DFT results

Formula, Space group, Method, net magnetization [μB/atom]
orthorhombic Ba2 Ge1 S4, Pnma, r²SCAN, 0.00
tetragonal Al1 Li1 Se4 Sn1, I-4, r2SCAN+rVV10, 0.00
rhombohedral S1 Se2 Zr2, R-3m, r2SCAN+rVV10, 0.00
rhombohedral Ca1 O8 P2 Sr2, R-3m, HSE, 0.00
trigonal Cu2 Ni7, P-31m, r²SCAN, 0.50
trigonal C2 Ga2 Nb3 Ta1, P3m1, r²SCAN, 0.00
orthorhombic Cu2 S1 Sn1 Te2, Imm2, r²SCAN, 0.00
pyrite-type zinc dioxide, -, r²SCAN, 0.00